At the DFT-PBEsol level, F_P in indium phosphide (InP) (uncharged defect, fluorine relaxed away from the ideal site, effectively an interstitial with an adjacent vacancy) (remark: rough, as an atom is too loosely held to be harmonic) shows a spring constant for stretching between fluorine and each of the 2 closest indium atoms adjacent to it or to its initial position of 3.4 eV/Å², a k_stretch(F–In) for the 3rd closest In to F among those adjacent to it or to its initial site of -0.1 eV/Å² and a longitudinal spring constant between fluorine and its 4th nearest indium atom among the neighbors of its relaxed and initial positions of -0.2 eV/Å². At the DFT-PBEsol level, F_i in indium arsenide (InAs) (in the q = -1 charge state) (remark: the host's gap nearly or wholly closes in this functional) shows a F–In stretching force constant for the 3 nearest In neighbors of 0.1 eV/Å², a bond-stretching force constant k between F and its 4th closest In atom of 0.1 eV/Å² and a F–As stretching force constant for the 6 nearest As neighbors of 1.0 eV/Å².